Calculated properties

[HSE06 hybrid DFT] KMn4O8 in #8: theoretical band gap Eg = 1.94 eV
[DD-r2SCANH] Be4B6O13 in #217: theoretical band gap Eg = 10.68 eV
[HSE06 hybrid DFT] (NO2)B2F7 in C2: theoretical band gap Eg = 6.22 eV
[HSE06 hybrid DFT] Zn4Ge3Se10 in #122: theoretical band gap Eg = 2.40 eV
[DD-RSH-CAM with spin-orbit coupling] HfNbO3N in #4: theoretical band gap Eg = 4.12 eV
[r2SCAN+D4] HfSe in P4/nmm: theoretical band gap Eg = 0.00 eV
[HSE06 hybrid DFT] HgCdTe2 in #156: theoretical band gap Eg = 0.55 eV
[r2SCAN meta-GGA] Si7Se12S2 in #82: theoretical band gap Eg = 3.01 eV